boron nitride [F4̄3m], C–Mg defect pair (CB–MgB), charge state 0 by DFT (r2SCAN) (remark: such values missed their lab check, which had only other elements) → mean initial-state B 1s binding energy shift of 2 atoms at 2.2 Å from the defect centre, relative to the pristine crystal 0.17 eV, mean initial-state B 1s binding energy shift of 2 atoms at 2.9 Å from the defect centre, relative to the pristine crystal 0.25 eV, mean initial-state B 1s binding energy shift of 2 atoms at 3.4 Å from the defect centre, relative to the pristine crystal 0.35 eV, B 1s binding energy shift relative to defect-free bulk in the initial-state approximation (single atom 3.8 Å from the defect centre) 0.19 eV